crystal & symmetry & case & method & result \\
\hline
Sc3Hf4Zr4 & Immm & (110) surface, 7.7 Å film & HSE06 & N(E) within ~0.2 eV of E_F 1.140 states/eV per atom \\
hexagonal Ba2Pt3Zn6(10-10) slab & P-62m, No. 189 & thickness t = 13.5 Å & r²SCAN & work function 2.76 eV \\
rhombohedral W7Cr6(10-11) slab & R-3m, No. 166 & thickness t = 12.4 Å & HSE06 & N(E) within ~0.2 eV of E_F 0.659 states/eV per atom \\
monoclinic NaAuS2O8 & P2_1/c, No. 14 & neutral sulfur on the gold site, 48-atom supercell, referenced to the pure elements & HSE06 & formation energy 1.08 eV \\
BaCaCdAs2 & Cmc21 & - & PET-OMat-S (machine-learned potential) & frequency of the lowest Γ-point optical mode (negative values denote imaginary frequencies) 56.08 1/cm \\
monoclinic Mo2Se3Te & C2/m, No. 12 & two-dimensional crystal, layer count 1 & rVV10 & harmonic average of the effective mass of holes over crystal directions 0.727 m_e \\
trigonal W3VS5Se3 & P3m1, No. 156 & - & rVV10 & lattice parameter a 3.264 angstrom; c lattice constant 25.31 angstrom \\
LiReO3 & R3c & (11-20) surface, 10.1 Å film & r2SCAN+rVV10 & N(E) within ~0.2 eV of E_F 0.406 states/eV per atom \\